Formula, Symmetry, System, Method, Remark, Result
Zn3Hf3N, "Fd-3m, #227", "Fe_Zn defect (6-fold site), on 1 of 12 sublattice sites", SevenNet-0 (machine-learned potential), -, ΔE_sub 0.47 eV
ordered Sn0.125Ge0.625Si0.25, "P3m1, #156", "As_Si defect (site 4 of 4), on 1 of 12 sublattice sites", r²SCAN, -, lattice parameter a 4.040 Å; c 26.71 Å; mean dopant-site bond length (CN = 4) 2.546 Å; lattice volume change on a per-atom basis 0.555 %
Sn3AgZr5, "P6_3/mcm, #193", -, r2SCAN+SOC, -, DOS within ~0.4 eV of E_F 0.681 states/eV per atom
Pt6MnTi5, "Immm, #71", "(001) facet, 17.6 Å thick layer", r²SCAN, doubtful, mean nearest-neighbor separation 2.728 Å; extent of the slab's atomic coordinates along the surface normal 16.27 Å; closest atom–atom distance 2.652 Å
Ir4CuPd3, C222, -, r²SCAN, -, ρ 16.99 g/cm3; mean nearest-neighbor separation 2.694 Å; lattice parameter a 5.428 Å; b 7.611 Å; c 5.449 Å; avg. distance from Cu to its 12 NNs 2.704 Å
Si2C, "I-4m2, #119", -, AM05, -, DOS within ~0.4 eV of E_F 0.156 states/eV per atom
Al2MgSrSi2, "P-3m1, #164", -, HSE06, -, DOS within ~0.4 eV of E_F 0.241 states/eV per atom
HfNiGe, Pnma, "(100) surface, 9.7 Å film", GGA-PBEsol, -, vacuum work function 4.60 eV
Ag3Sc2, "I4/mmm, #139", -, PET-OMat-S (machine-learned potential), -, enthalpy of formation -0.28 eV per atom
Ir2RhTe6, "C2/m, #12", -, WC, -, DOS within ~0.2 eV of E_F 0.263 states/eV per atom
V2Nb3C2N3, "P3m1, #156", "neutral Vac_C defect (next to 3 Nb and 3 V), 40-atom supercell, elemental reference states", PET-OMAD-S (machine-learned potential), -, defect formation enthalpy ΔH_f 1.55 eV
NaNiO2, Pmmn, -, LDA, -, DOS within ~0.2 eV of E_F 0.277 states/eV per atom
Y4MnGe8, Pmm2, "neutral Y vacancy (site 3 of 4), 26-atom cell, from the pure elements", r²SCAN, doubtful, defect formation enthalpy ΔH_f 4.67 eV
In2Y6N, "Fm-3m, #225", -, r²SCAN, -, lattice parameter a 9.715 Å; ρ 5.629 g/cm3; mean nearest-neighbor separation 2.605 Å; closest atom–atom distance 2.368 Å
Ag2Pd7, "P-31m, #162", "(10-10) facet, 8.3 Å thick layer", HSE06, -, vacuum work function 4.55 eV
CdBa2TeO6, "R-3, #148", "neutral Cd_Ba defect, 30-atom supercell, elemental reference states", HSE06, -, defect formation enthalpy ΔH_f 5.06 eV
SnGe2As4, "P-42m, #111", "Ga_Ge defect, on 1 of 8 sublattice sites", r²SCAN, doubtful, ΔE_sub -0.14 eV
ordered Ga0.4Al0.6P, "R3m, #160", "(11-20) facet, 7.7 Å thick layer", r2SCAN-L, doubtful: it includes the strain energy of another functional's geometry, surface energy γ 0.94 J/m^2
NbGaO4, "P2/c, #13", "(010) facet, 5.6 Å thick layer", GGA-PBEsol, "doubtful: the cells may differ in a second way, such as a distortion that only some of them made, so their differences needn't come from the stated change", conduction band minimum below the vacuum level 3.90 eV
HgSr2Ge, "Fm-3m, #225", "(110) facet, 10.9 Å thick layer", GGA-PBEsol, -, surface energy γ 0.62 J/m^2
InTi3S6, "R-3, #148", "(11-20) facet, 8.7 Å thick layer", r²SCAN, doubtful, DOS within ~0.2 eV of E_F 0.437 states/eV per atom
Ti2TaO6, "P4_2/mnm, #136", -, SevenNet-l3i5 (machine-learned potential), -, elastic stiffness c44 83.64 GPa; Poisson's ratio (Voigt–Reuss–Hill average) 0.312
Pd3Mo, "R-3m, #166", "(11-20) facet, 8.2 Å thick layer", r²SCAN, -, surface energy γ 1.98 J/m^2
Ba2RuIrGa6, Fm-3m, "Hg substituting for Ga, 1 in 24", GGA-PBEsol, -, ΔE_sub 0.51 eV